Computed values

RPBE//rev-vdW-DF2 run on the reaction Ru(dmpd)* + O* → Ru(CH3C(CH)CHC(CH2)CH3)* + OH* on Ru(10-15), dmpd: 2,4-dimethylpentadienyl finished: ETS − EIS, with the reactants adsorbed separately as the initial state = 1.92 eV
rev-vdW-DF2 run on the reaction Ti(N(CH3)2)2Cl2* + Al(CH3)2Cl* → Ti(N(CH3)2)2Cl* + Al(CH3)2Cl2* on Al-terminated γ-TiAl(110) (remark: this method missed its lab check; close to its periodic image, so may depend on the cell's size; further bonds break past the saddle) finished: ETS − EIS, with the reactants adsorbed separately as the initial state = 0.86 eV